DFT results

With isotropic Eliashberg theory in PBEsol, we obtain for MgCu3H (Pm-3m) a superconducting critical temperature Tc from the isotropic Eliashberg equations of 14.8 K.